Computed values

## gas-phase reaction AlMeCl2(py) → AlMeCl2 + pyridine, py: pyridine
ωB97M-V//PBE0-D3(BJ) results
remark: this method missed its lab check
Gibbs free energy of reaction at 700 K and 1 bar: 21 kJ/mol